Computed values

## orthorhombic Nb2TaIrO8 (space group Imm2)
MS1 results
density of states within about 0.4 eV of the Fermi level: 0.290 states/eV per atom

## RbLi2CrO4 (space group I-42m), spins alternating (110) planes
LDA+U results
net magnetic moment: 0.00 μB per atom

## rhombohedral CaCu4As2 (space group R-3m), shear strain of +3.6% between the [11-20] and [1-100] directions
OFR2 results
density of states within about 0.2 eV of the Fermi level: 0.206 states/eV per atom

## tetragonal Zr2IrNi3Si4 (space group P-4m2), (001) plane strained biaxially by -0.5%
LDA results
density of states within about 0.2 eV of the Fermi level: 0.413 states/eV per atom

## tetragonal Pb4Hf3O10 (space group I4/mmm)
MGGAC results
hole mass (harmonic mean over directions): 0.590 m_e

## rhombohedral Ta2AlSe2 (space group R-3m)
MACE-MPA-0 (machine-learned potential) results
remark: doubtful: it includes the strain energy of another functional's geometry
formation energy: -0.42 eV per atom

## cubic FeCo2Pb (space group Fm-3m), lattice fixed to that of FeCo2Ga
r²SCAN+SOC results
density of states within about 0.2 eV of the Fermi level: 0.677 states/eV per atom
largest spin moment on one atom: 3.020 μB
largest orbital moment on one atom, in size: 0.053 μB

## rhombohedral Sc2SbPO6 (space group R3m)
WC results
mean electron effective mass: 0.98 electron masses